DFT results

MgS [P4₂/mnm]
functional: HSE06
ΔHf: -1.53 eV/atom
experimental value: MgS (Fm-3m): formation enthalpy = -346 kJ/mol (298.15 K)

Ni3PdPt4Pb4 [I4mm], +3% biaxial strain in the (100) plane, other dimensions held
functional: TM
density of states N(E) averaged over approximately EF ± 0.4 eV: 0.914 states/eV per atom